Calculated properties

With GGA-PBEsol, we obtain for Eu2Pd3 (Immm) a volume of 21 A^3/atom.
Calculations on CaNi4GeP2 (P4/mmm) with MS-B86bl yield a volume of 14 A^3/atom.
With PET-MAD-S 1.6 (machine-learned potential), we obtain for CsNbI6 (R-3m) a volume of 48 A^3/atom.
Calculations on BaAgSO (Pmmm) with r²SCAN yield a volume of 22 A^3/atom.
With MACE-MPA-0 (machine-learned potential), we obtain for Ga4In2PSb5 (P3m1) a volume of 30 A^3/atom.
Calculations on Cs4AgI3 (Cmmm) with GGA-PBEsol yield a volume of 55 A^3/atom.
Calculations on InGaPBi (P3m1) with rMS-RPBEl yield a volume of 29 A^3/atom.
With MACE-MPA-0+D3(BJ) (machine-learned potential), we obtain for In2Al5As6Sb (R3m) ((0001) biaxial strain, ε = -1.5%) a volume of 24 A^3/atom.